crystal & functional & remark & piezoelectric modulus e$_{15}$ [C/m²] & piezoelectric modulus e$_{24}$ [C/m²] & piezoelectric modulus e$_{31}$ [C/m²] & piezoelectric modulus e$_{32}$ [C/m²] & piezoelectric modulus e$_{33}$ [C/m²] \\
\hline
LT-zirconium molybdate & r2SCAN & signs depend on the cell's orientation & 0.27 & 0.06 & 0.50 & 0.31 & 0.55 \\
beta-tin tetraborate & r2SCAN & signs depend on the cell's orientation & 0.45 & 1.64 & 0.43 & 1.02 & 0.50 \\